With HSE06, we obtain for a Ge atom occupying a N lattice site in β-silicon nitride in P63/m (charge -2, spin 1/2, on the N site with 3 Si at a mean 1.74 Å, about Cs symmetry, nucleus: N with 3 Si at 1.71 to 1.74 Å, 4.5 Å from the atom with the most spin, mean of 2 alike) (remark: this charge is never the stable one) an isotropic part of the nitrogen-14 hyperfine tensor of 5.50 MHz, a ¹⁴N dipolar HFCC A_dip (A∥ = A_iso + 2A_dip) of 0.31 MHz, a quadrupolar coupling constant CQ for nitrogen-14 of -2.09 MHz, an EFG asymmetry parameter η of 0.24, a net unpaired spin inside the atomic Voronoi polyhedron of 0.008 electrons and an integrated s spin density inside the atomic PAW sphere of 0.002 electrons.